Calculated properties

CH₂C_ad → CHC_ad + H_ad on TiSi₂(021) (C49 phase, Si termination, axes b > c > a) was studied in harmonic transition-state theory on rev-vdW-DF2 (remark: this method missed its lab check on barriers), where its log10 of the forward rate constant in s⁻¹ (200 °C) equals 6.4, its log10 of the forward rate constant in s⁻¹ (300 °C) equals 7.5, its log10 of the forward rate constant in s⁻¹ (400 °C) equals 8.3 and its log10 of the backward rate constant in s⁻¹ (300 °C, per site at unit coverages) equals 6.7.
Ru(cyclo[CCHCHCHCHCH])(chd)* dissociation on Ru(0001) (forming Ru(chd)* + cyclo[CCHCHCHCHCH]*) (chd: 1,3-cyclohexadiene) was studied in harmonic transition-state theory on optB88-vdW//rev-vdW-DF2 (remark: the same calculation in rev-vdW-DF2 missed its lab check on barriers), where its log10 of the forward rate constant in s⁻¹ (200 °C) equals 7.5, its log10 of the forward rate constant in s⁻¹ (300 °C) equals 8.5, its log10 of the forward rate constant in s⁻¹ (400 °C) equals 9.2 and its log10 of the backward rate constant in s⁻¹ (300 °C, per site at unit coverages) equals 10.3.
CCHC(a) → CHC(a) + C(a) on the rhodium (211) surface was studied in harmonic transition-state theory on rev-vdW-DF2 (remark: this method missed its lab check on barriers), where its log10 of the forward rate constant in s⁻¹ (200 °C) equals 2.3, its log10 of the forward rate constant in s⁻¹ (300 °C) equals 4.2, its log10 of the forward rate constant in s⁻¹ (400 °C) equals 5.6 and its log10 of the backward rate constant in s⁻¹ (300 °C, per site at unit coverages) equals -3.9.
the reaction Mo((CH3)3CN)2(N(CH3)2)2* → Mo((CH3)3CN)2(N(CH3)2)* + N(CH3)2* on Mo(110) precovered with 4.6 O per nm² (1.75 nm² cell) was studied in harmonic transition-state theory on rev-vdW-DF2 (remark: this method missed its lab check on clean surfaces' barriers; may be too fast, as any rise to the separated fragments isn't counted), where its log10 of the forward rate constant in s⁻¹ (200 °C) equals 7.1, its log10 of the forward rate constant in s⁻¹ (300 °C) equals 8.2, its log10 of the forward rate constant in s⁻¹ (400 °C) equals 8.9 and its log10 of the reaction probability per collision from the gas (300 °C, if the layer doesn't block it) equals 0.0.
Within harmonic transition-state theory on optB88-vdW//rev-vdW-DF2, the formation of Ni* and cyclo[CCHCHCHCH]* from Ni(cyclo[CCHCHCHCH])* on the NiSi₂(111) surface terminated by Si atoms (remark: the same calculation in rev-vdW-DF2 missed its lab check on barriers; no saddle was found on the path) is found to have a log10 of the forward rate constant in s⁻¹ (200 °C) of 6.6, a log10 of the forward rate constant in s⁻¹ (300 °C) of 7.9, a log10 of the forward rate constant in s⁻¹ (400 °C) of 8.8 and a log10 of the backward rate constant in s⁻¹ (300 °C, per site at unit coverages) of 10.4.
Within harmonic transition-state theory on optB88-vdW//rev-vdW-DF2, *OBO → *BO + *O over Ir(111) (remark: the same calculation in rev-vdW-DF2 missed its lab check on barriers) is found to have a log10 of the forward rate constant in s⁻¹ (200 °C) of -3.9, a log10 of the forward rate constant in s⁻¹ (300 °C) of -1.0, a log10 of the forward rate constant in s⁻¹ (400 °C) of 1.0 and a log10 of the backward rate constant in s⁻¹ (300 °C, per site at unit coverages) of 4.0.
the reaction Ir(cyclo[CCHCHCHCH])(CO)2* → Ir(CO)2* + cyclo[CCHCHCHCH]* on Si-terminated IrSi(011) (axes b < a < c) was studied in harmonic transition-state theory on RPBE//rev-vdW-DF2, where its log10 of the forward rate constant in s⁻¹ (200 °C) equals 7.5, its log10 of the forward rate constant in s⁻¹ (300 °C) equals 8.6, its log10 of the forward rate constant in s⁻¹ (400 °C) equals 9.4 and its log10 of the backward rate constant in s⁻¹ (300 °C, per site at unit coverages) equals 4.6.
the reaction AlH(CH3)2* + ScI3* → AlH(CH3)2I* + ScI2* on Al/Sc-terminated Al3Sc(111) was studied in harmonic transition-state theory on RPBE//rev-vdW-DF2 (remark: the saddle is only one stage's, and another may be higher; DFT didn't follow the whole path), where its log10 of the forward rate constant in s⁻¹ (200 °C, per site at unit coverages) equals 2.1, its log10 of the forward rate constant in s⁻¹ (300 °C, per site at unit coverages) equals 3.8, its log10 of the forward rate constant in s⁻¹ (400 °C, per site at unit coverages) equals 5.0 and its log10 of the backward rate constant in s⁻¹ (300 °C, per site at unit coverages) equals 11.1.
Within harmonic transition-state theory on RPBE//rev-vdW-DF2, the reaction Ti(NH3)Cp2* → TiCp2* + NH3* on N/Ti-terminated TiN(100) (remark: the barrier may be far too high, as the path may not begin at the reactant's lowest pose) is found to have a log10 of the forward rate constant in s⁻¹ (200 °C) of 13.0, a log10 of the forward rate constant in s⁻¹ (300 °C) of 13.1, a log10 of the forward rate constant in s⁻¹ (400 °C) of 13.1 and a log10 of the backward rate constant in s⁻¹ (300 °C, per site at unit coverages) of 10.1.
the reaction MoO(NH2)Cl* → MoO(HCl)(NH)* on Mo/N-terminated β-Mo2N(001) was studied in harmonic transition-state theory on optB88-vdW//rev-vdW-DF2 (remark: the same calculation in rev-vdW-DF2 missed its lab check on barriers), where its log10 of the forward rate constant in s⁻¹ (200 °C) equals -16.2, its log10 of the forward rate constant in s⁻¹ (300 °C) equals -10.8, its log10 of the forward rate constant in s⁻¹ (400 °C) equals -7.1 and its log10 of the backward rate constant in s⁻¹ (300 °C) equals 3.1.
Within harmonic transition-state theory on RPBE//rev-vdW-DF2, the reaction Al(N(CH3)2)3* + TiI4* → Al(N(CH3)2)3I* + TiI3* on Al-terminated γ-TiAl(110) (remark: may include the slab's own magnetism; an adsorbed state has a lower form, perhaps behind a barrier; the program warned about an electronic state; close to its periodic image, so may depend on the cell's size; a lower minimum lies just before the saddle) is found to have a log10 of the forward rate constant in s⁻¹ (200 °C, per site at unit coverages) of 11.3, a log10 of the forward rate constant in s⁻¹ (300 °C, per site at unit coverages) of 11.3 and a log10 of the forward rate constant in s⁻¹ (400 °C, per site at unit coverages) of 11.4.
the reaction MoCp2* + H* → Mo(Cp)* + CpH* on Mo/Si-terminated tetragonal MoSi2(110) was studied in harmonic transition-state theory on rev-vdW-DF2 (remark: this method missed its lab check on barriers; the saddle is only one stage's, and another may be higher; DFT didn't follow the whole path), where its log10 of the forward rate constant in s⁻¹ (200 °C, per site at unit coverages) equals -3.0, its log10 of the forward rate constant in s⁻¹ (300 °C, per site at unit coverages) equals -0.2, its log10 of the forward rate constant in s⁻¹ (400 °C, per site at unit coverages) equals 1.8 and its log10 of the backward rate constant in s⁻¹ (300 °C, per site at unit coverages) equals -1.2.
Within harmonic transition-state theory on RPBE//rev-vdW-DF2, the reaction SiICH3* → CH3* + SiI* on Si-terminated TiSi(210) (axes b < c < a) is found to have a log10 of the forward rate constant in s⁻¹ (200 °C) of -1.1, a log10 of the forward rate constant in s⁻¹ (300 °C) of 1.4, a log10 of the forward rate constant in s⁻¹ (400 °C) of 3.1 and a log10 of the backward rate constant in s⁻¹ (300 °C, per site at unit coverages) of 9.7.